DFT results

Hf2Cr3Ir [P6_3/mmc] was studied in GGA-PBEsol, where its bulk modulus B0 equals 228 GPa.
LiGaMn2O6 [R3] was studied in GGA-PBEsol, where its bulk modulus B0 equals 192 GPa.
ordered Cd0.6Zn0.4S0.2Se0.8 [R3m] was studied in MACE-MPA-0+D3(BJ) (machine-learned potential), where its bulk modulus B0 equals 54 GPa.
La2Pd2ZnSn [Pmc2_1] was studied in PET-MAD-S 1.6 (machine-learned potential), where its bulk modulus B0 equals 56 GPa.